First-principles data

CaSnO3 in its perovskite form, stress-free, space group Pnma, pseudocubic axes a ≤ b ≤ c by r²SCAN+rVV10 (remark: not checked against measurements) -> mean octahedron–anion–octahedron bond angle 146.2 degrees, maximum deviation of the cell angles from 90° 1.8 degrees
BiAlO3 in its perovskite form, stress-free, space group R3c, pseudocubic axes a ≤ b ≤ c by DFT-LDA (remark: not checked against measurements) -> mean octahedron–anion–octahedron bond angle 163.2 degrees, maximum deviation of the cell angles from 90° 0.3 degrees
perovskite (BaTiO3)_8 containing 5 substitutional Ca at Ba positions, one quasi-random cell, stress-free, space group Pmm2, pseudocubic axes a ≤ b ≤ c by DFT-LDA (remark: not checked against measurements; the perovskite cell's tilts and polarity may come from its cation order) -> mean octahedron–anion–octahedron bond angle 162.7 degrees
PbZrO3 in its perovskite form, stress-free, space group R3c, pseudocubic axes a ≤ b ≤ c by GGA-PBEsol (remark: not checked against measurements) -> mean octahedron–anion–octahedron bond angle 159.9 degrees, maximum deviation of the cell angles from 90° 0.3 degrees